At the DFT-r2SCAN level, the (1 0 0) cubic AcAs surface (space group Fm-3m) shows a surface energy of 0.60 J/m2. At the DFT-r2SCAN level, the (110) surface of Ca23GaSn4O32 (space group Cm) (remark: may be polar) shows a surface energy of 0.76 J/m2. According to DFT-r2SCAN, the (01-11) surface of Sc2Zn16Ge (space group R3m) has a surface energy of 1.08 J/m2. According to DFT-r2SCAN, the (3 0 1) tetragonal HgPr2Si2 surface (space group P4/mbm) has a surface energy of 1.03 J/m2. According to DFT-r2SCAN, the (1 0 0) tetragonal CdHgTe2 surface (space group I-42d) has a surface energy of 0.23 J/m2. At the DFT-r2SCAN level, the (021) surface of MnMoN2 (space group Pbcm) (remark: perhaps lowered by a distortion) shows a surface energy of 2.21 J/m2. According to DFT-r2SCAN, the (1 0 3) tetragonal spinel Cu2GeO4 surface has a surface energy of 1.27 J/m2. At the r²SCAN+rVV10 level, the (10-11) hexagonal BaCu2Zn3 surface (space group P6/mmm) (remark: perhaps lowered by a distortion) shows a surface energy of 0.92 J/m2.